Calculated properties

At the MACE-MPA-0 (machine-learned potential) level, Ge2O8SiSn (space group P-1) shows a volume per atom of 9.9 Å³ per atom.
According to PBE+D3(BJ), AuBr (aurous bromide) (space group P42/ncm) (+2.4% biaxial strain in the (001) plane) has a theoretical band-gap energy of 1.63 eV.
According to PET-OMat-S (machine-learned potential), AsBr9Cs3Sb (space group P3m1) has an elastic modulus C44 of 4.69 GPa, a Poisson's ratio νH in the Hill approximation of 0.280, an aggregate compressional wave velocity VP of 1.952 km/s, a transverse acoustic velocity vT in polycrystalline form of 1.078 km/s and a θD^el of 105.0 K.
At the GGA-PBE level, paraelectric hexagonal GaO3Y shows a ρ_calc of 5.393 g/cm³, a mean nearest-neighbour distance of 2.011 Å, a unit-cell edge length a of 3.553 Å, a cell parameter along the c axis of 11.64 Å and a mean distance d_avg of the 6 nearest atoms from the Y site of 2.283 Å.
At the r²SCAN level, BiOF (bismuthyl fluoride) (space group R-3m) shows an energy difference ΔE with respect to the P4/nmm phase of 26.47 meV atom⁻¹.
According to PET-OMat-S (machine-learned potential), O5TiW (space group I4mm) (at 20 GPa) has a volume per atom of 15.0 Å³ per atom.
According to GFN1-xTB (tight binding), Al4As2PSb (space group I-4) (+0.8% biaxial strain in the (110) plane) has an energy difference ΔE with respect to the unstrained lattice of 1.106 meV atom⁻¹ and an average in-plane stress (σxx + σyy)/2 (tensile > 0) of 0.989 GPa.
According to GGA-PBEsol, Cl3CsCu2 (space group Cmcm) (+3% biaxial strain in the (001) plane) has a me* of 0.41 m₀.
At the r²SCAN level, W2C (tungsten hemicarbide) (space group Pnnm) shows a ρ_calc of 16.84 g/cm³, a mean nearest-neighbour distance of 2.115 Å, a unit-cell edge length a of 4.686 Å, a lattice parameter b of 5.283 Å, a cell parameter along the c axis of 3.026 Å and a shortest W–X distance (X any atom) of 2.115 Å. Measurements on W2C (phase not stated) find a density of 17.2 g/cm³ (298 K).
At the PET-MAD-S 1.6+D3(BJ) (machine-learned potential) level, a freestanding sheet of GaSe (gallium monoselenide) shows a lowest optical phonon frequency at Γ (imaginary shown as negative) of 53.17 cm-1.
At the Stillinger-Weber (force field) level, CdHg3S3Se (space group Amm2) shows a VRH shear modulus G of 26.13 GPa, a VRH Young's modulus of 68.89 GPa, a Poisson's ratio νH in the Hill approximation of 0.318, an aggregate compressional wave velocity VP of 3.697 km/s, a transverse acoustic velocity vT in polycrystalline form of 1.909 km/s and a θD^el of 215.5 K.
According to TPSS, BiLi2 (space group Fd-3m) has a mean density of states in a window of roughly ±0.2 eV centred on EF of 0.520 states/eV per atom.